Pt2AuZn4 (#166) was studied in r2SCAN, where its net magnetic moment μ equals 0.00 Bohr magnetons per atom. the Hf3SiO8(013) surface (#5) was studied in r2SCAN, where its surface energy equals 1.63 J/m2. Within TASK, Sr2Zn3As2O2 (#139) is found to have a calculated TASK lowest direct band gap minus fundamental band gap of 0.05 eV. PbGeTe2 (#6) was studied in r²SCAN+rVV10, where its max. principal κL (300 K, BTE, r2SCAN) equals 2.25 W/(m·K). Within r²SCAN+rVV10, the SrZnSe2(101) surface (#31) (remark: may be polar) is found to have a surface energy of 0.59 J/m2. Within r2SCAN, GdHfB4 (#191) is found to have a density of 9.48 g cm⁻³, an E_hull (compound itself excluded from the hull) of 10 meV atom⁻¹, an E_coh per atom of 6.67 eV per atom and an electronic density of states at the Fermi level N(EF) of 0.19 per eV per atom. SrZnBi2 (#139) was studied in r2SCAN, where its calculated band gap Eg equals 0.00 eV. Ba2CaCoCr2F14 (#15) was studied in r²SCAN+U, where its rigidity modulus equals 31 GPa and its elastic modulus (E) equals 81 GPa. alpha-copper(I) gallium oxide was studied in AMSET without the carriers' screening of phonons (r²SCAN's bands fitted to HSE06's, with spin-orbit coupling), where its fraction of electron scattering due to polar phonons in the pure crystal at 600 K equals 93 %, its AMSET peak σS² along the most favourable axis divided by σS² along the least favourable axis at equal n-type doping and 600 K equals 1.5, its maximum n-type power factor along the best axis at 600 K (AMSET) equals 4.8 μW/(cm K²), its electrical conductivity σ calculated with AMSET for 10¹⁹ cm⁻³ electron doping at 600 K equals 38 S/cm and its electron mobility at n = 10¹⁹ cm⁻³ and 600 K (AMSET) equals 24 cm²/(V s). the Zr2O(01-13) surface (#164) was studied in r2SCAN, where its surface energy equals 1.77 J/m2. GeTe3 (#14) was studied in r2SCAN, where its electronic dielectric permittivity εel (r2SCAN meta-GGA) equals 15.28. hexagonal YGaO3 (P63cm) was studied in r2SCAN, where its density equals 5.57 g cm⁻³, its E_hull (compound itself excluded from the hull) equals 35 meV atom⁻¹ and its E_coh per atom equals 6.06 eV per atom. Ba2BiInS5 (Cmc21) was studied in r²SCAN+rVV10, where its formation energy per atom equals -1.52 eV per atom. Within r²SCAN+U, Zn3Mn3(AsO4)4 (#14) is found to have an atomic volume of 12.8 Å³/atom. Within perturbation theory (r²SCAN), Na3TeF (Pm-3m) (temperature: 900, bands: hse06, carriers: electrons, doping: 19) is found to have a high-frequency dielectric constant used as input to AMSET of 3.7. In3Te2 (#164) was studied in G0W0@r²SCAN, where its G0W0 band narrowing at the Fermi level (r2SCAN starting point) equals -3 %, its occupied quasiparticle bandwidth from one-shot GW on r2SCAN equals 7.76 eV and its G_0W_0(r²SCAN) QP spectral weight Z at the Fermi energy equals 0.709.